ordered Mg0.6Zn0.4S0.6Se0.4 in R3m, -0.75% uniaxial strain parallel to [1-100]; PBEsol; average lateral strain 0.249 %
ordered In0.5Al0.5P0.75As0.25 in R3m, -1% uniaxial strain parallel to [0001]; r²SCAN; average lateral strain 0.225 %
SrPtCuZn in R3m, +0.8% uniaxial strain parallel to [1-100]; r²SCAN; average lateral strain -0.238 %
zinc oxide in R3m, +4.5% uniaxial strain parallel to [0001]; r²SCAN; average lateral strain -1.409 %
Na2PbCdCl6 in R3, +1.5% uniaxial strain parallel to [1-100]; r²SCAN; average lateral strain -0.539 %
ordered In0.6Ga0.4As0.2Sb0.8 in R3m, -0.75% uniaxial strain parallel to [0001]; r²SCAN; average lateral strain 0.165 %
VTi2SiC4 in P3m1, -1% uniaxial strain along [11-20]; r²SCAN; average lateral strain 0.286 %
hexagonal Mn3Ge in P63/mmc, -1.5% uniaxial strain along [0001]; r²SCAN; average lateral strain 0.259 %